* a-InGaZnO4 cooled at a rate of 270 × 10¹² K/s, random O atom, in the absence of defects: r2SCAN with half a core hole (remark: such values missed their lab check; a learned potential made the glass) 5-site average of the K-shell photoabsorption threshold Eth of O in a coordination environment of 1 In, 1 Ga and 1 Zn (0.25 Mb crossing, 1 eV smearing, calibrated to the experimental ZnO peak position) 531.98 eV, 3-site average of the K-shell photoabsorption threshold Eth of O in a coordination environment of 1 In, 1 Ga and 2 Zn (0.25 Mb crossing, 1 eV smearing, calibrated to the experimental ZnO peak position) 532.17 eV, photon energy at which the O K-edge cross-section first reaches 0.25 Mb, averaged over the 3 sites bonded to 1 In and 2 Zn (1 eV broadening, calibrated to the measured ZnO peak) 531.27 eV, photon energy at which the O K-edge cross-section first reaches 0.25 Mb, averaged over the 3 sites bonded to 1 In and 3 Zn (1 eV broadening, calibrated to the measured ZnO peak) 531.84 eV, centroid of the O K-edge X-ray absorption spectrum between 528 and 548 eV, broadened by 1 eV, aligned to the experimental peak of ZnO and averaged over 32 sites 538.74 eV, center of gravity of the O K-edge absorption spectrum between 528 and 548 eV (broadened by 1 eV, calibrated against the measured peak of ZnO, lowest of 32 sites) 537.98 eV
* clean Ru(0001) compared with amorphous SiO2 with an OH density of 4.1 nm⁻², initial uptake of tricarbonyl(trimethylenemethane)ruthenium after the inhibitor N,N-dimethylaniline (100 Pa; a layer with a one-molecule gap in each cell wherever it stays), p_precursor = 10 Pa: transition-state theory on rev-vdW-DF2//r2SCAN+rVV10 (no better than guessing on published processes) (remark: this method missed its lab check on sticking probabilities; first steps on ideal surfaces, not a film's selectivity; one patch of a glass that a learned potential made; the reference surface relaxed to a lower form; the slab has a lower form; this approach missed its lab check on selectivity; uptake on Ru(0001) may be too high) log10 of the uptake rate ratio of Ru(0001) to SiO2 at 150 °C 8.7
* bare Ru(0001) surface, reaction Hf(NEtMe)4 → Hf(NEtMe)3* + NEtMe* (Hf(NEtMe)4 = tetrakis(ethylmethylamido)hafnium) at a full inhibitor layer of trimethoxy(propyl)silane (bound by Si(nPr)(OMe)3 → SiC6H15O3* + ½ H2; 1.9 per nm²), 1.57 nm² supercell, gas pressure 10 Pa: transition-state theory on rev-vdW-DF2//r2SCAN+rVV10 (remark: not checked against measurements; the inhibitors move aside, over an unknown barrier; with estimated vibrations) lg(r_net / s⁻¹) per site, competing pathways excluded, T = 150 °C -29.7, lg(r_net / s⁻¹) per site, competing pathways excluded, T = 250 °C -25.4, lg(r_net / s⁻¹) per site, competing pathways excluded, T = 350 °C -22.4
* SiO2 [P3121], α-quartz structure, in compression along [2-1-10], other stresses relaxed: RPBE true stress in compression at 22% strain 13.9 GPa